{"compound": "GeSe₂ glass", "system": "one CH4 molecule, at one cell's bottleneck, in a ring of 10 Ge and 10 Se atoms, centred 2.56 Å from the nearest atom of the undisturbed glass, closest contact H to Se 2.61 Å, at the transition state", "method": "r2SCAN+rVV10", "remark": "a learned potential made the glass", "harmonic wavenumber of the guest with the glass held still (7th highest mode) [cm-1]": 1320, "harmonic wavenumber of the guest with the glass held still (8th highest mode) [cm-1]": 1310, "harmonic wavenumber of the guest with the glass held still (9th highest mode) [cm-1]": 1290, "harmonic wavenumber of the guest with the glass held still (10th highest mode) [cm-1]": 410, "harmonic wavenumber of the guest with the glass held still (11th highest mode) [cm-1]": 280, "harmonic wavenumber of the guest with the glass held still (12th highest mode) [cm-1]": 230}